According to r²SCAN, rhombohedral Sn3Si2Ge5 in R3m has a density of states within about 0.2 eV of the Fermi energy of 0.041 states/eV per atom.